According to rev-vdW-DF2, the band of the umbrella of CH3 bonded to In (2 modes per cell) at the reacting site after the step O-SiMe3* + InMe3 → O-InMe2* + SiMe4 (earlier: SiMe3(NMe2) binds at O-H and loses NMe2 as HNMe2) on α-cristobalite SiO2(101) with 4.9 single silanols per nm² (1.6 nm² cell) (remark: such values missed their lab check in r2SCAN+rVV10; the product may have lower forms) has a harmonic wavenumber (intensity-weighted mean) of 1161 cm-1.